Calculated properties

crystal  space group  case  theory  surface energy σ [J/m²]
tetragonal AlCa6SbO2  P4/mmm, no. 123  (110) surface  r²SCAN  0.86